Calculations on HfZrTi2Ge2 [P4mm] (1 + 1 superlattice) with WC yield a calculated energy gap of 0.00 eV.

Calculations on Y2SnGe [C2/m] (2 + 2 superlattice) with HISS yield a calculated energy gap of 0.00 eV.

Calculations on NaAlTe2 [P-3m1] with DFT-HSE06 yield a calculated energy gap of 1.27 eV.

Calculations on HfTiPd6 [P4/mmm] (m/n superlattice, m = 1, n = 1) with TASK yield a calculated energy gap of 0.00 eV.

With PBEsol+SOC, we obtain for CoNi [P4/nmm] (2 + 2 superlattice) a calculated energy gap of 0.00 eV.

Calculations on La2NiPtGe4 [Amm2] (1 + 1 superlattice) with mBEEF yield a calculated energy gap of 0.00 eV.

Calculations on TiCrMo2C2N2 [P3m1] (m/n superlattice, m = 1, n = 1) with DFT-PBEsol yield a calculated energy gap of 0.00 eV.

Calculations on Co4LiGaGe2 [P4/mmm] (m/n superlattice, m = 1, n = 1) with DFT-HSE06 yield a calculated energy gap of 0.00 eV.

With DFT-PBEsol, we obtain for Ca2Mg2TaNbN6 [P1] (m/n superlattice, m = 2, n = 2) a calculated energy gap of 1.23 eV.

Calculations on TiMo [Pmmm] (1 + 1 superlattice) with vdW-DF3-opt1 yield a calculated energy gap of 0.00 eV.

With SCAN+rVV10, we obtain for Ir4GaSn2Pb [P-6m2] (m/n superlattice, m = 1, n = 1) a calculated energy gap of 0.00 eV.

With DFT-HSE06, we obtain for CaMgPN3 [Cm] (m/n superlattice, m = 1, n = 1) a calculated energy gap of 4.08 eV.